Calculated properties

formula & case & functional & remark & infrared intensity (per cell, summed over both in-plane directions) [km/mol] \\
\hline
α-cristobalite SiO2(101) with 4.9 single silanols per nm² & band of the torsion of OH bonded to Si (one mode per cell) at the reacting site after the step Hf-O-H* + AlMe3 → Hf-O-AlMe2* + CH4 (earlier: HfCl4 binds at O-H and loses Cl as HCl, then H2O replaces the grafted group's Cl with OH, releasing HCl (three times)), 1.6 nm² cell & DFT (PBEsol) & not checked against measurements; the product may have lower forms; rough, from few k-points & 210 \\
β-Si₃N₄(0001) with surface densities of 6.0 nm⁻² for NH₂ and 6.0 nm⁻² for NH & band of the wag of NH2 bonded to Hf (2 modes per cell) at the reacting site before the step N-H* + N-Hf(NH2)3* → (N)2Hf(NH2)2* + NH3 (earlier: HfCl4 binds at N-H and loses Cl as HCl, then NH3 replaces the grafted group's Cl with NH2, releasing HCl (three times)), 1.5 nm² cell & DFT (PBEsol) & not checked against measurements; less sure, as it couples to atoms that were held; rough, from few k-points & 280 \\